DFT results

At the r2SCAN level, orthorhombic ordered Ba$_{0.5}$Sr$_{0.5}$Ni$_{2}$ (space group Immm, No. 71) shows a lowest optical phonon at the zone centre (negative if imaginary) of 75.42 cm⁻¹.
According to PET-MAD-S 1.6 (machine-learned potential), cubic Ti1 V3 (space group Fm-3m, No. 225) has a lowest optical phonon at the zone centre (negative if imaginary) of 174.9 cm⁻¹.